Calculated properties

## rhombohedral AlGaInO₆Sc in R3, no. 146
r²SCAN0 results
remark: doubtful: it includes the strain energy of another functional's geometry
energy of mixing from Sc2InGaO6 and Al2InGaO6 in the R3 structure: 0.404 meV/atom